[r2SCAN+rVV10] RbPaCl14 [P1]: net μ_spin (SOC) = 2.00 μB per formula unit
[r2SCAN+U+rVV10 shifted to the HSE06 gap] RbLiMnCl4 [P21/m]: refractive index in the long-wavelength limit = 1.69, optical permittivity ε_opt = 2.87, refractive index at 589 nm = 1.72, birefringence Δn at long wavelengths = 0.030, optical birefringence at 589 nm = 0.031, V_d = 45
[r2SCAN+U] Cr2ReO6 [P42/mnm]: electron effective mass for density of states calculations = 2.6 m0, effective density of states at the conduction band edge at 300 K = 1e+20 cm^-3, ΔE to next CB (same spin) = 0.00 eV, absolute energy difference between the majority- and minority-spin conduction band edges = 0.61 eV, hole mass = 1.8 m0, effective hole mass for density of states calculations = 4.4 m0
[r2SCAN+rVV10] FrCaBr3 [Pm-3m]: average Bader volume per Fr atom = 45.2 Å³, average Bader volume per Ca atom = 13.2 Å³, average Bader volume per Br atom = 41.3 Å³